DFT results

According to PBEsol on HSE06 geometries, Sr on Zr's site next to Ta on Zr's site in monoclinic ZrO2 (P21/c) (charge -2, spin 1/2, about C1 symmetry, nucleus: Zr with 7 O at 1.99 to 2.32 Å, 3.92 Å from the atom with the most spin) (remark: not checked against measurements) has a ⁹¹Zr quadrupole coupling constant CQ of -35.6 MHz. According to PBEsol on HSE06 geometries, the tantalum-yttrium pair (Ta_Hf–Y_Zr) in HfZrO4 (Pc) (polar orthorhombic phase, Hf and Zr in alternate (001) planes, charge +1, spin 1/2, about C1 symmetry, nucleus: Zr with 7 O at 1.98 to 2.32 Å, 3.1 Å from the atom with the most spin) (remark: a lower, rearranged state exists) has a ⁹¹Zr quadrupole coupling constant CQ of 30.2 MHz and a ∫(ρ↑ − ρ↓) dV over the atom's Voronoi cell of -0.005 electrons.